DFT results

With HSE06 on r²SCAN geometries, we obtain for a Zn atom (bonded to 4 O; 3.07 Å from the defect) at an O vacancy with one H 2.5 Å away (charge -1; as H on metal; the missing O was bonded to 1 In and 3 Zn; the metals nearest to the vacant site are In at 1.6 Å, Zn at 1.8 Å, Zn at 1.8 Å, Zn at 2.1 Å and In at 3.4 Å) in amorphous oxide of In and Zn in the atomic ratio 1:2 (remark: such values missed their lab check; a learned potential made the glass; it may ionize in a larger cell; metals trap two of the electrons, and in HSE06 such forms are almost never as stable as charge +1) a zinc-67 quadrupolar coupling C_Q of 15.3 MHz.